[r²SCAN on HSE06 geometries] β-Ga2O3 (space group C2/m), Se on O's site, charge +1, spin 1/2, on the O site with 3 Ga at a mean 1.91 Å, about C1 symmetry, nucleus: Ga with 5 O at 1.91 to 2.07 Å and 1 Se at 2.51 Å, 2.51 Å from the atom with the most spin (remark: this charge is never the stable one): e²qQ/h for ⁶⁹Ga = -6.29 MHz, net spin within the atom's Voronoi cell = 0.037 electrons
[r²SCAN on HSE06 geometries] wurtzite GaN (space group P63mc), Zn on Ga's site next to Zn on Ga's site, charge -1, spin 1/2, about Cs symmetry, nucleus: Ga with 4 N at 1.92 to 1.95 Å, 1.92 Å from the atom with the most spin: e²qQ/h for ⁶⁹Ga = -7.47 MHz, net spin within the atom's Voronoi cell = -0.004 electrons
[PBEsol on HSE06 geometries] AlN, Ga-Zn pair (GaAl–ZnAl), charge 0, spin 1/2, about Cs symmetry, nucleus: Ga with 4 N at 1.94 to 1.95 Å, part of the defect, 4.9 Å from the atom with the most spin: e²qQ/h for ⁶⁹Ga = 4.33 MHz, net spin within the atom's Voronoi cell = 0.005 electrons
[HSE06] HfZrO4 (space group Pc), F on O's site next to Ga on Hf's site, polar orthorhombic phase, Hf and Zr in alternate (001) planes, charge -1, spin 1/2, on the O site with 2 Hf and 1 Zr at a mean 2.11 Å, about C1 symmetry, nucleus: Ga with 3 O at 1.97 to 2.00 Å, part of the defect and with the most spin (remark: this charge is never the stable one): e²qQ/h for ⁶⁹Ga = 17.9 MHz, quadrupolar asymmetry parameter η_Q = 0.86, net spin within the atom's Voronoi cell = 0.505 electrons, N_s↑ − N_s↓ in the atom's PAW sphere = 0.369 electrons, PAW-sphere p spin population of the atom = 0.080 electrons, atomic d spin population ρ_d (PAW sphere) = 0.002 electrons